{"compound": "HfNb2MoN4", "space_group": "No. 8", "system": "+0.75% [001] uniaxial strain", "method": "PET-MAD-S 1.6 (machine-learned potential)", "V/N [Å^3/atom]": 11}
{"compound": "BeGeS3", "space_group": "R3m", "system": "-2.4% biaxial strain in the (0001) plane", "method": "PBE+D3(BJ)", "energy difference ΔE with respect to the unstrained lattice [meV per atom]": 17.81, "⟨σ∥⟩ (tension positive) [GPa]": -6.602}
{"compound": "Zn3SeTe2", "space_group": "No. 21", "method": "Stillinger-Weber (force field)", "V/N [Å^3/atom]": 26}
{"compound": "GaAlP2", "space_group": "No. 115", "system": "+1.5% [001] uniaxial strain", "method": "LDA", "V/N [Å^3/atom]": 20}
{"compound": "WMoO6", "space_group": "P4cc", "method": "PBEsol", "remark": "doubtful", "electron band mass [m_e]": 0.25}
{"compound": "Pd2PtNi5", "space_group": "No. 123", "method": "SevenNet-l3i5 (machine-learned potential)", "bulk elastic modulus [GPa]": 186}
{"compound": "PbHfS3", "space_group": "No. 62", "system": "-1.5% [010] uniaxial strain", "method": "PBE", "longest center-to-vertex distance in the S coordination polyhedron [Å]": 2.722, "strain averaged over the two transverse directions [%]": 0.439}
{"compound": "InBPSb", "space_group": "No. 160", "system": "pressurized to 3 GPa", "method": "PBEsol", "V/N [Å^3/atom]": 21}
{"compound": "Co4GeSi3", "space_group": "No. 4", "method": "SevenNet-l3i5 (machine-learned potential)", "remark": "without LO-TO splitting", "highest phonon wavenumber at q = 0 (without LO–TO splitting) [cm-1]": 407}
{"compound": "PbZnS2", "space_group": "R-3m", "method": "PBEsol", "lowest zone-center optical phonon frequency (negative if imaginary) [cm-1]": 22.73}
{"compound": "La2GaAlSe6", "space_group": "P4/mmm", "method": "LDA", "density of electronic states g(E) within roughly 0.2 eV on either side of the Fermi level [states/eV per atom]": 0.279}
{"compound": "Al5P4Bi", "space_group": "No. 82", "method": "PBE", "theoretical E_gap [eV]": 1.2}
{"compound": "LiPt2S3", "space_group": "R-3m", "method": "PBEsol", "remark": "doubtful", "static relative permittivity": 28}
{"compound": "alpha-CuInSe2", "system": "(001) in-plane biaxial strain of +2%", "method": "PBE", "energy difference ΔE with respect to the unstrained lattice [meV per atom]": 3.342, "⟨σ∥⟩ (tension positive) [GPa]": 1.114}
{"compound": "BaSr2Ru3O9", "space_group": "No. 123", "method": "PBE", "lattice parameter a [Å]": 3.994, "lattice parameter c [Å]": 11.96, "D_calc [g cm⁻³]": 6.612, "mean nearest-neighbour distance [Å]": 2.151, "d_min(Ba–first shell) [Å]": 2.824, "longest center-to-vertex distance in the Ba coordination polyhedron [Å]": 2.887}
{"compound": "SnC", "space_group": "P63mc", "method": "PBEsol", "lattice parameter a [Å]": 3.556, "lattice parameter c [Å]": 11.63, "D_calc [g cm⁻³]": 6.818, "mean nearest-neighbour distance [Å]": 2.177, "d_min(C–first shell) [Å]": 2.177, "longest center-to-vertex distance in the C coordination polyhedron [Å]": 2.184}
{"compound": "GeBiSbTe4", "space_group": "No. 12", "system": "-2.4% equibiaxial strain in (001), other strain components zero", "method": "PBEsol", "mean nearest-neighbour distance [Å]": 2.945, "d_min(Sb–first shell) [Å]": 2.969, "longest center-to-vertex distance in the Sb coordination polyhedron [Å]": 3.168}
{"compound": "TeSe", "space_group": "No. 186", "method": "optB88-vdW", "remark": "doubtful: it includes the strain energy of another functional's geometry", "relative energy E_rel (reference: C2 structure) [meV per atom]": 371.4}
{"compound": "CsRbSn2Br6", "space_group": "No. 123", "system": "(100) in-plane biaxial strain of +2%", "method": "r2SCAN", "V/N [Å^3/atom]": 41}
{"compound": "LaLuO3", "space_group": "P3m1", "method": "WC", "direction-averaged hole mass mh (harmonic mean) [m_e]": 1.153}
{"compound": "Au2GaSb", "space_group": "Pmn21", "method": "PBEsol", "V/N [Å^3/atom]": 20}
{"compound": "ZrTi3Si8", "space_group": "No. 21", "method": "PBE", "longest center-to-vertex distance in the Ti coordination polyhedron [Å]": 2.852}
{"compound": "Zn4SSe2Te", "space_group": "No. 40", "method": "PBE", "E_f [eV/atom]": -0.6}
{"compound": "SiGe5Sb8", "space_group": "No. 6", "method": "LDA", "E_f [eV/atom]": 0.3}